DFT results

CuGdO2(01-12) surface (space group R-3m), top layer O, then GdCu | r2SCAN | E_surf 0.74 J/m^2
In4Sr4Ba5(100) surface (space group I4/m), top layer a half-occupied layer of Ba, then BaSrIn | r2SCAN | E_surf 0.43 J/m^2
C3H5LiO4(10-2) surface (space group P21/c), top layer a half-occupied layer of H, then LiO | r2SCAN+rVV10 | E_surf 0.23 J/m^2
Mg(OH)F (space group Pnma), (101) surface, ending in H over F | r2SCAN | E_surf 0.60 J/m^2
Sc2O2Te(103) surface (space group I4/mmm), top layer O, then Sc2Te | r2SCAN | E_surf 0.73 J/m^2
VCa2O3(10-12) surface (space group P-3m1), top layer VCa2O3, then VCa2O3 | r2SCAN+U | E_surf 0.92 J/m^2
Fe3Ca2O8(010) surface (space group P-1), top layer O, then O and Fe | r2SCAN+U | E_surf 0.83 J/m^2
Ir4Sc5Si10(110) surface (space group P4/mbm), top layer a half-occupied layer of Sc, then 2 Si | r2SCAN | E_surf 1.52 J/m^2